Calculated properties

Calculations on ScRu$_2$Ge$_2$ in I4/mmm, #139 with DFT (r2SCAN) yield an excess of the states just below the Fermi level over those just above of 19 % and a density of states on the side that has fewer of 0.42 per eV per atom. Calculations on SrIrO3 in Cmcm with DFT (r2SCAN) yield a net magnetic moment of 0.00 μB/atom. With DFT (r2SCAN), we obtain for Fe$_5$Co$_3$Ni$_2$ in P4/mmm, #123 a formation energy of -0.12 eV/atom. With r²SCAN+U, we obtain for Mg$_2$FeRuO$_6$ in R3, #146 a shear modulus of 90 GPa and a Young's modulus of 231 GPa. Calculations on PrEuTiO$_4$ in P$\bar{1}$, #2 with r²SCAN+U yield a volume of 14.1 Å³/atom. Calculations on CoI$_2$O$_8$ in Ama2, #40 with r²SCAN+U (remark: the magnetic order is undecided) yield a largest atomic moment of 0.90 μB, a magnetisation of 0.08 T and a lead of parallel spins over the best other order of 0.0 meV per magnetic atom. Calculations on CaHg$_2$As$_2$ in P$\bar{3}$m1, #164 (start: HSE06) with G0W0 from HSE06 with spin-orbit coupling yield a margin of the class by G0W0 of 0.17 eV, an inversion energy by G0W0 (negative if inverted) of -0.17 eV and a lasting inversion energy by G0W0 of 0.00 eV. With DFT (r2SCAN), we obtain for the (02$\bar{2}$1) face of Mn$_2$Cu$_3$Ga in R$\bar{3}$m, #166 a surface energy of 1.73 J/m2.